[PBE0-D3(BJ)//ωB97X-D3(BJ)] reaction GeCl3(NCO)(g) + e⁻ → GeCl3⁻(g) + NCO(g) (remark: not checked against measurements): thermodynamic threshold energy at 0 K = 0.06 eV
[B2GP-PLYP-D3(BJ)//ωB97X-D3(BJ)] gas-phase dissociative ionization e⁻ + SiMe(OH) → Si(OH)⁺ + CH3 + 2 e⁻ (remark: not checked against measurements): thermodynamic threshold energy at 0 K = 9.66 eV
[PBE0-D3(BJ)//ωB97X-D3(BJ)] the gas-phase dissociative electron attachment e⁻ + Hf(CF3)Cl3 → HfCl3 + CF3⁻ (remark: not checked against measurements): thermodynamic threshold energy at 0 K = 1.51 eV
[ωB97M-V//ωB97X-D3(BJ)] Cl⁻ production by DEA to gas-phase GeCl2(NH2) with GeCl(NH2) as the neutral fragment (remark: not checked against measurements): thermodynamic threshold energy at 0 K = -1.70 eV
[r²SCAN-D4//ωB97X-D3(BJ)] gas-phase ion-pair formation e⁻ + Ge(OEt)3 → Ge(OEt)2⁻ + OEt⁺ (rearranged) + e⁻ (remark: not checked against measurements): thermodynamic threshold energy at 0 K = 7.55 eV
[CCSD(T)//ωB97X-D3(BJ)] SH⁻ formation from gaseous B(SH)3 by electron-induced ion-pair dissociation, leaving B(SH)2⁺ (remark: not checked against measurements): thermodynamic threshold energy at 0 K = 8.98 eV
[B2GP-PLYP-D3(BJ)//ωB97X-D3(BJ)] the gas-phase dissociative ionization e⁻ + TaCl → Ta + Cl⁺ + 2 e⁻ (remark: not checked against measurements; a ground state's spin is unsure; spin-contaminated; an atom's spin-orbit lowering may be too small): thermodynamic threshold energy at 0 K = 17.14 eV
[CCSD(T)//ωB97X-D3(BJ)] formation of the AsHF⁺/F⁻ ion pair in electron collisions with free AsHF2 molecules (remark: not checked against measurements): thermodynamic threshold energy at 0 K = 10.51 eV
[r²SCAN-D4//ωB97X-D3(BJ)] gas-phase electron-impact dissociative ionization MoF4(OH) + e⁻ → OH⁺ + MoF4 + 2e⁻ (remark: not checked against measurements): thermodynamic threshold energy at 0 K = 16.59 eV
[PBE0-D3(BJ)//ωB97X-D3(BJ)] gas-phase ion-pair formation e⁻ + PH(tBu) → P(tBu)⁺ (rearranged) + H⁻ + e⁻ (remark: not checked against measurements): thermodynamic threshold energy at 0 K = 9.64 eV
[ωB97M-V//ωB97X-D3(BJ)] the gas-phase dissociative electron attachment e⁻ + guan → CH3CHNC(N(CH3)2)NCH(CH3)2 + CH3⁻, parent molecule: the neutral radical of the N,N'-diisopropyl-2-dimethylamidoguanidinato ligand (remark: not checked against measurements): thermodynamic threshold energy at 0 K = 0.85 eV
[r²SCAN-D4//ωB97X-D3(BJ)] Cl⁻ production by DEA to gas-phase SF3Cl with SF3 as the neutral fragment (remark: not checked against measurements): thermodynamic threshold energy at 0 K = -1.20 eV
[r²SCAN-D4//ωB97X-D3(BJ)] SH⁻ formation from gaseous Y(SH)2 by electron-induced ion-pair dissociation, leaving Y(SH)⁺ (remark: not checked against measurements): thermodynamic threshold energy at 0 K = 7.65 eV
[B2GP-PLYP-D3(BJ)//ωB97X-D3(BJ)] formation of the MoF2⁺/H⁻ ion pair in electron collisions with free MoHF2 molecules (remark: not checked against measurements): thermodynamic threshold energy at 0 K = 10.86 eV
[B2GP-PLYP-D3(BJ)//ωB97X-D3(BJ)] the gas-phase dissociative electron attachment e⁻ + Si(O)MeCl → SiOCl + CH3⁻ (remark: not checked against measurements): thermodynamic threshold energy at 0 K = 3.64 eV
[PBE0-D3(BJ)//ωB97X-D3(BJ)] the gas-phase dissociative electron attachment e⁻ + Si(OMe)3(OEt) → Si(OMe)2(OEt)⁻ + OCH3 (remark: not checked against measurements): thermodynamic threshold energy at 0 K = 3.71 eV
[r²SCAN-D4//ωB97X-D3(BJ)] the gas-phase dissociative electron attachment e⁻ + TiF(OH) → TiF⁻ + OH (remark: not checked against measurements): thermodynamic threshold energy at 0 K = 4.45 eV
[PBE0-D3(BJ)//ωB97X-D3(BJ)] gas-phase dissociative ionization e⁻ + VCl3(NMe2) → VCl2(NMe2)⁺ + Cl + 2 e⁻ (remark: not checked against measurements): thermodynamic threshold energy at 0 K = 11.34 eV
[B2GP-PLYP-D3(BJ)//ωB97X-D3(BJ)] gas-phase electron-impact dissociative ionization e + InH2 → InH⁺ + H + 2e (remark: not checked against measurements): thermodynamic threshold energy at 0 K = 9.25 eV
[PBE0-D3(BJ)//ωB97X-D3(BJ)] formation of the SiHBrI⁺/Br⁻ ion pair in electron collisions with free SiHBr2I molecules (remark: not checked against measurements): thermodynamic threshold energy at 0 K = 8.05 eV
[r²SCAN-D4//ωB97X-D3(BJ)] the gas-phase dissociative electron attachment e⁻ + CuCp(NMe3) → Cu(NMe3) + Cp⁻ (remark: not checked against measurements): thermodynamic threshold energy at 0 K = 1.49 eV
[B2GP-PLYP-D3(BJ)//ωB97X-D3(BJ)] the gas-phase dissociative ionization e⁻ + Zr(NH2)(NMe2) → Zr(NMe2)⁺ (rearranged) + NH2 + 2 e⁻ (remark: not checked against measurements; a ground state's spin is unsure): thermodynamic threshold energy at 0 K = 9.90 eV
[r²SCAN-D4//ωB97X-D3(BJ)] the gas-phase dissociative ionization e⁻ + PbH2 → PbH + H⁺ + 2 e⁻ (remark: not checked against measurements): thermodynamic threshold energy at 0 K = 15.72 eV
[CCSD(T)//ωB97X-D3(BJ)] the gas-phase dissociative electron attachment e⁻ + RhH(PF3) → RhH + PF3⁻ (remark: not checked against measurements): thermodynamic threshold energy at 0 K = 2.69 eV
[B2GP-PLYP-D3(BJ)//ωB97X-D3(BJ)] gas-phase ion-pair formation e⁻ + Mo(EtCp)(NO) → Mo(EtCp)⁺ (rearranged) + NO⁻ + e⁻ (remark: not checked against measurements; a ground state's spin is unsure; spin-contaminated): thermodynamic threshold energy at 0 K = 8.68 eV
[r²SCAN-D4//ωB97X-D3(BJ)] O⁺ fragment ion production via e⁻ + HfO(OH)2 → Hf(OH)2 + O⁺ + 2e⁻ in the gas phase (remark: not checked against measurements): thermodynamic threshold energy at 0 K = 21.11 eV
[r²SCAN-D4//ωB97X-D3(BJ)] gas-phase electron-impact dissociative ionization e + CF3Cl → CF3⁺ + Cl + 2e: thermodynamic threshold energy at 0 K = 12.70 eV
[PBE0-D3(BJ)//ωB97X-D3(BJ)] H⁺ fragment ion production via e⁻ + IrHF → IrF + H⁺ + 2e⁻ in the gas phase (remark: not checked against measurements; includes a large, rough spin-orbit shift; a ground state's spin is unsure): thermodynamic threshold energy at 0 K = 16.50 eV
[ωB97M-V//ωB97X-D3(BJ)] Br⁻ production by DEA to gas-phase InOBr with InO as the neutral fragment (remark: not checked against measurements): thermodynamic threshold energy at 0 K = -0.69 eV
[B2GP-PLYP-D3(BJ)//ωB97X-D3(BJ)] gas-phase electron-impact dissociative ionization e + ReH2 → ReH⁺ + H + 2e (remark: not checked against measurements; a ground state's spin is unsure): thermodynamic threshold energy at 0 K = 9.91 eV
[B2GP-PLYP-D3(BJ)//ωB97X-D3(BJ)] the gas-phase ion-pair formation e⁻ + Ga(MeCp)Me2 → Ga(MeCp)Me⁺ + CH3⁻ + e⁻ (remark: not checked against measurements): thermodynamic threshold energy at 0 K = 8.37 eV
[CCSD(T)//ωB97X-D3(BJ)] the gas-phase dissociative electron attachment e⁻ + GeH2(AsH3) → GeH(AsH3)⁻ (rearranged) + H (remark: not checked against measurements): thermodynamic threshold energy at 0 K = 0.26 eV